First-principles data

* Ca$_2$PBr (space group R$\bar{3}$m, #166): r²SCAN+rVV10 formation energy per atom -1.81 eV per atom
* Pr$_3$Pt$_8$Ga$_3$ (space group Immm, #71): DFT (r2SCAN) density 13.37 g cm⁻³, ΔE vs. competing phases 132 meV/atom, Fermi-level density of states 0.52 per eV per atom
* CdI2-type silicon disulfide: Boltzmann equation in r²SCAN+rVV10 fraction of the phonon thermal conductivity carried by interband tunneling at 300 K (r2SCAN BTE) 1.00 %, ratio of κ$_L$ in the most conductive direction to that in the least conductive at 300 K (Boltzmann transport, r²SCAN) 12.25, lattice thermal conductivity along the least conductive direction at 300 K (BTE, r2SCAN) 2.90 W/m-K, mean ratio of phonon line width to phonon frequency at 300 K (DFT-BTE, r2SCAN) 1.00 %, isotropically averaged lattice contribution to the thermal conductivity at 300 K (vdW-corrected r2SCAN) 24.65 W/m-K
* MnAlSiO5 (space group Pnnm): r²SCAN+U density 3.43 g cm⁻³, ΔE vs. competing phases -10 meV/atom
* MgBe$_2$P$_2$ (space group P$\bar{3}$m1, #164): r²SCAN+rVV10 modulus of rigidity 65 GPa, elastic modulus (E) 159 GPa
* SrPtSn3 (space group I4mm): DFT (r2SCAN) charge-current spin polarization P$_j$ (majority spin positive) 0.00 %, lowest plasma frequency ω$_p$ along any direction 3.83 eV, highest Drude plasma frequency along any direction 4.37 eV, ρλ 21.7 10⁻¹⁶ Ω m², ρλ along the best axis 20.7 10⁻¹⁶ Ω m², resistivity–mean free path product along the least favorable axis 23.9 10⁻¹⁶ Ω m²
* LaMoO$_3$ (space group Pnma, #62), temperature: 300: r²SCAN+U (remark: without scattering by spins) r2SCAN+U Boltzmann-transport lattice thermal conductivity κ$_l$ along the highest-κ direction at 300 K 5.41 W/m-K, κ$_l$,avg (300 K, isotopically pure, BTE, r²SCAN+U) 5.29 W/m-K, lattice thermal conductivity along the a axis at 300 K from the Boltzmann transport equation with r2SCAN+U 5.32 W/m-K, lattice contribution to the thermal conductivity along b at 300 K (Peierls–Boltzmann equation, r2SCAN with a Hubbard U correction) 5.00 W/m-K, c-axis lattice thermal conductivity at 300 K from the Boltzmann transport equation with r2SCAN+U 5.41 W/m-K
* strontium subnitride (space group R$\bar{3}$m, #166): r²SCAN+rVV10, with independent particles imaginary part of the film's refractive index at 365 nm 1.17, film n at 365 nm 1.83
* CaZnAl$_3$ (space group I4mm, #107): phonons alone in r²SCAN, at 300 K electron mean free path λ at 300 K (r2SCAN, with any SOC correction) 21.4 nm, phonon contribution to the electrical resistivity at 300 K 10.60 μΩ·cm
* La$_2$MgSb$_4$ (space group P$\bar{4}$m2, #115): vdW-DF-cx density 6.26 g cm⁻³, ΔE vs. competing phases 36 meV/atom, Fermi-level density of states 0.32 per eV per atom
* In2AlAs3 (space group I-4m2): G0W0 with spin-orbit coupling calculated energy gap 1.12 eV
* LaAuTl2 (space group I4/mmm): DFT (r2SCAN) cell volume per atom 26.7 Å^3/atom